MnP-type nickel germanide, (010) plane strained biaxially by -0.8%; MACE-MPA-0 (machine-learned potential); lowest optical phonon at the zone centre (negative if imaginary) 93.10 cm⁻¹
Nb5Si4Ta (space group P4/m, tetragonal); optB88-vdW; energy of formation -0.56 eV/atom
CuGe2LaZn (space group I-4m2, tetragonal); r2SCAN meta-GGA; energy of formation -0.56 eV/atom
Cl6Mo (space group P-31m, trigonal), at 0.5 GPa; r2SCAN+D3(BJ); lowest optical phonon at the zone centre (negative if imaginary) 74.99 cm⁻¹
Zn2Cd2SeS2Te (space group Cm); DFT-LDA; hole mass (harmonic mean over directions) 0.203 m_e
O6PbSn2Sr (space group R3, rhombohedral); PBEsol+D3(BJ); volume 14.6 Å³/atom
Cs2O3Pb2 (space group R-3m, rhombohedral); HSE06 hybrid DFT; theoretical smallest direct gap 2.093 eV; hole mass (harmonic mean over directions) 0.334 m_e
Al4CCl6O (space group R3m, rhombohedral); HSE06+D3(BJ); theoretical smallest direct gap 3.349 eV
LaO2 (space group C2/m); DFT-LDA; lowest optical phonon at the zone centre (negative if imaginary) 106.3 cm⁻¹
Bi4CdSr4Zn (space group Cm, monoclinic), (001) plane strained biaxially by +2.4%; r2SCAN+rVV10; energy relative to the unstrained cell 7.281 meV/atom; mean in-plane stress, positive in tension 1.444 GPa
CoIr3Nb2 (space group C2/m, monoclinic); PET-OMat-S (machine-learned potential) (remark: doubtful: the cell and its end members may not have kept one structure); energy of mixing from NbCo2 and NbIr2 in the Fd-3m structure -75.16 meV/atom
MoNb3W4 (space group Cm, monoclinic), (001) plane strained biaxially by +1.5%; HISS+SOC; volume 16.6 Å³/atom